{"compound": "tetragonal AuPt5Y4Ca2", "space_group": "I4/mmm", "method": "PET-MAD-S 1.6 (machine-learned potential)", "atomic volume [A^3/atom]": 22}